Compound & Case & Functional & Remark & Result \\
\hline
the aqueous cleavage of the In-N bond of In(OH)F(H2O)-NHIn(OH)2(H2O) (a cluster model of InN) by OH⁻ & 3 further explicit waters, etchant at 1 mol/L, hydrolysis & r2SCAN-D4/SMD//B3LYP-D4 & this method missed its lab check; the change with temperature is unreliable; the metal has fewer neighbors than in many solids, so may react far more easily than its film; the metal may hold too few waters; ωB97M-V's barriers on metals are below measured ones; forms with a further bridge, which can be much lower, were left out & common logarithm of the transition-state theory (TST) rate per bond per second in 1 molar etchant at 80 °C 3.1 \\
breaking of the Ge-H bond of GeH3-H by HF2⁻ ions accompanied by NH4⁺ in aqueous solution & 3 additional explicit water molecules, 1 M preassociated etchant, direct pathway without adduct formation & LC-ωPBE-D3(BJ)/SMD//B3LYP-D4 & this method missed its lab check; the change with temperature is unreliable; ωB97M-V's barriers for Ge and SiGe are far above those from measured etch rates & base-10 logarithm of the per-bond Eyring rate in s⁻¹ at 80 °C and a pre-associated etchant concentration of 1 mol L⁻¹ -7.6 \\